DFT results

r2SCAN gives the WZnN2 (0001) surface [No. 194] (remark: may be polar) a surface formation energy of 1.86 J m⁻².